{"formula": "orthorhombic HfTiO4 (hafnium titanium oxide)", "sg": "Pmn21", "case": "(100) face, 3.9 Å thin film", "xc": "PBEsol+U", "ionization potential [eV]": 7.47}
{"formula": "hexagonal TaNbN2 (tantalum niobium nitride)", "sg": "P-6m2", "case": "(11-20) face, 7.4 Å thin film", "xc": "DFT (PBE)", "specific surface energy [J/m^2]": 2.54}
{"formula": "orthorhombic Ti2IrNiGe2 (titanium iridium nickel germanide)", "sg": "Pmn21", "xc": "PET-OMat-S (machine-learned potential)", "volume per atom [Å^3/atom]": 14.8}
{"formula": "rhombohedral LiBiO3 (lithium bismuth oxide)", "sg": "R-3c", "xc": "DFT (PBEsol)", "lattice constant a [angstrom]": 5.404, "c lattice constant [angstrom]": 14.23, "ρ [g/cc]": 7.308, "nearest-neighbor distance averaged over all atoms [angstrom]": 1.952, "avg. distance from Li to its 3 NNs [angstrom]": 1.911}